Simulation summary

tetragonal Al4Zn3AuLa2 [P-4m2]
functional: r2SCAN
Re εr at 633 nm wavelength: -0.93
Im(ε) at 633 nm: 26

struvite-type TlMgPO4·6H2O
functional: r2SCAN+rVV10
EFG Vzz (Tl): -6.87 ×10²¹ V/m²
thallium electric field gradient (EFG) asymmetry parameter: 0.46
EFG Vzz (Mg): 0.53 ×10²¹ V/m²
magnesium electric field gradient (EFG) asymmetry parameter: 0.44
abs(CQ) for Mg: 2.55 MHz
highest pure quadrupole resonance frequency of magnesium: 0.740 MHz

orthorhombic Zn9Au2La3 [Immm]
functional: r2SCAN
compression modulus: 79 GPa

orthorhombic Rh2Ni2Y3Si4 [Immm]
functional: r2SCAN
avg. Bader charge (Y): 1.76 e
avg. Bader charge (Ni): -1.03 e
avg. Bader charge (Rh): -1.08 e
avg. Bader charge (Si): -0.26 e

Cr5SnS8 [Cm]
functional: r2SCAN
average Bader volume per Cr atom: 9.6 Å^3
average Bader volume per Sn atom: 28.1 Å^3
average Bader volume per S atom: 23.0 Å^3

EuAgW2O8 [C2/m]
functional: r2SCAN
magnitude of the spin contribution to the europium magnetic moment in the presence of SOC: 5.93 μB
net μ_spin (SOC): 5.98 μB per formula unit

monoclinic AgSbO3 [C2/m]
functional: r2SCAN
electron m* (∥ b): 0.27 m0
effective electron mass at 2° to the [10−1] direction: 0.29 m0
effective electron mass at 11° to the [101] direction: 0.32 m0

cubic InAgZr6 [Pm-3]
functional: r2SCAN
zirconium 4d occupation number per atom: 3.1
occupied Zr 4d band center relative to the Fermi level: -1.20 eV
silver 4d occupation number per atom: 9.6
occupied Ag 4d band center relative to the Fermi level: -5.02 eV
indium 5s occupation number per atom: 1.1
occupied In 5s band center relative to the Fermi level: -6.22 eV

monoclinic Zn2AuPd8 [C2/m]
functional: r2SCAN
volume per atom: 14.8 Å³ per atom

orthorhombic MoW14Ta [Cmmm]
functional: r2SCAN
average Bader volume per Ta atom: 13.8 Å^3
average Bader volume per W atom: 16.2 Å^3
average Bader volume per Mo atom: 15.0 Å^3

orthorhombic GaCu14Si [Amm2]
functional: r2SCAN
free-carrier plasma frequency: 6.37 eV
rms electron group velocity at EF: 7.73 ×10⁵ m/s
λ × ρ0: 10.1 ×10⁻¹⁶ Ω m²
lowest plasma frequency ωp: 6.03 eV
ħω_p (max): 6.82 eV
resistivity scaling figure of merit ρλ for the best axis: 9.56 ×10⁻¹⁶ Ω m²

hexagonal CuSm3GeS7 [P6_3]
functional: r2SCAN
Ge–S nearest-neighbor distance: 2.18 Å
Cu–S nearest-neighbor distance: 2.24 Å
Sm–S nearest-neighbor distance: 2.80 Å